HSE06+D3(BJ) run on indium antimonide-I(110), 4.6 Å slab finished: valence band maximum below the vacuum level = 5.2 eV [expt.: ionisation energy = 4.77 eV (single crystal, (110) face, 300 K, p-type, 5e14 cm-3, photoelectric emission)]